{"compound": "cubic yttria", "space_group": "Ia-3", "system": "Bi on the Y site, charge +1, spin 1/2, on the Y site with 6 O at a mean 2.28 Å, about S6 symmetry, nucleus: Y with 6 O at 2.22 to 2.37 Å, 3.55 Å from the atom with the most spin, mean of 6 alike", "method": "HSE", "remark": "this charge is never the stable one; the isotropic part lacks core polarization", "principal ⁸⁹Y hyperfine value (smallest in size) [MHz]": 0.43, "principal ⁸⁹Y hyperfine value (middle in size) [MHz]": 0.67, "principal ⁸⁹Y hyperfine value (largest in size) [MHz]": 0.82}
{"compound": "Pca21-phase HfO2 doped with 3.12% Al and 3.12% Y (cation-site basis) and containing 1.56% compensating O vacancies (O-site basis)", "system": "no applied stress, one quasirandom Hf30AlYO63 supercell, single-domain homogeneous reversal, Pbcm-mediated, O crossing from one side of the cation planes to the other", "method": "HSE06 on r2SCAN+rVV10 geometries", "remark": "not checked against measurements", "switching barrier [meV per formula unit]": 177.0}
{"compound": "isolated slab with 6 metal-atom layers built from bulk P42/nmc HfO2 in the (101) orientation", "system": "indexed on a 3.6 × 3.6 × 5.2 Å cell, bare, doped with 1 Al for Hf and 1 interstitial H per 45 Å² cell, dopants in the middle layers", "method": "r2SCAN+rVV10", "remark": "not checked against measurements; the doped film is only metastable", "mean change on doping in the bond vectors of cation layer 1 (counted from the surface, mean of both faces) [Å]": 0.23, "mean change on doping in the bond vectors of cation layer 2 (counted from the surface, mean of both faces) [Å]": 0.22, "mean change on doping in the bond vectors of cation layer 3 (counted from the surface, mean of both faces) [Å]": 0.22}
{"compound": "(110)-oriented tungsten with 4.7 × 10¹⁴ hydrogen atoms/cm² added to its bare surface", "system": "recoil ejection of WH from the surface, 11.4 eV outward recoil normal to the surface applied to all of WH including shared ligands, one trajectory, 10 W-W, 1 W-H, 2 H-W bonds to the surface, W 1.11 Å below the highest atom, A = 0.85 nm², T = 0 K, fragment tracked as kicked atoms plus retained ligands, lost pieces excluded", "method": "r2SCAN molecular dynamics", "magnetic moment within the departing fragment's atomic spheres (at 16.19 fs) [μB]": 0.00, "magnetic moment within the departing fragment's atomic spheres (at 31.59 fs) [μB]": 1.35, "magnetic moment within the departing fragment's atomic spheres (at 48.84 fs) [μB]": 2.01, "magnetic moment within the departing fragment's atomic spheres (at 70.84 fs) [μB]": 2.74, "magnetic moment within the departing fragment's atomic spheres (at 95.04 fs) [μB]": 3.78, "magnetic moment within the departing fragment's atomic spheres (at 125.43 fs) [μB]": 4.13}
{"compound": "Fe_1 on clean NiAl(110)", "method": "transition-state theory on rev-vdW-DF2 with r2SCAN+rVV10's prefactor", "remark": "the same calculation in r2SCAN+rVV10 missed its lab check on barriers", "rate per path of hopping in the second easiest direction (25 °C) [s⁻¹]": 13000, "rate per path of hopping in the second easiest direction (100 °C) [s⁻¹]": 640000, "rate per path of hopping in the second easiest direction (250 °C) [s⁻¹]": 5.2e+07, "rate per path of hopping in the second easiest direction (400 °C) [s⁻¹]": 6e+08}
{"compound": "c-silicon", "system": "S–Au complex (S_Si–Au_Si), charge 0, spin 1/2, about Cs symmetry, nucleus: Si with 3 Si at 2.32 to 2.36 Å and 1 Au at 2.38 Å, 2.38 Å from the atom with the most spin, mean of 2 alike", "method": "DD-PBE0 on HSE06 geometries", "remark": "the isotropic part lacks core polarization", "isotropic ²⁹Si hyperfine coupling a [MHz]": -98.5, "axial ²⁹Si hyperfine coupling b (A∥ = a + 2b) [MHz]": -20.0}
{"compound": "V_O near the SiO2/GaN(1-100) interface", "system": "0.7 Å into the amorphous SiO2 from interface 1, total charge 0, reaction: the O vacancy + H2 → 2 H on its cations", "method": "HSE", "remark": "one path at one site in one model; an end point may not be fully relaxed; the end differs between HSE06 and r2SCAN; not checked against measurements", "energy of the final state relative to the neutral site alone and H2 in the gas [eV]": 1.03}
{"compound": "Ga2O3 in the amorphous phase", "system": "Ga atom (bonded to 4 O; 3.96 Å from the defect) at an O vacancy with one H 2.4 Å away (charge -1; as H on metal; the missing O was bonded to 4 Ga; the metals nearest to the vacant site are Ga at 1.2 Å, Ga at 1.5 Å, Ga at 3.2 Å, Ga at 3.4 Å and Ga at 3.4 Å)", "method": "LAK on r2SCAN geometries", "remark": "such values missed their lab check; a learned potential made the glass; metals trap two of the electrons", "quadrupole coupling C_Q of ⁷¹Ga [MHz]": 13.4}